DFT results

HSE06 at r²SCAN's lattice run on diamond cubic Si [Fd-3m], Au on Si's site next to interstitial H, charge -2, C3v symmetry finished: d(H–Au) at the defect (64-atom host supercell, 1 k-point) = 1.616 Å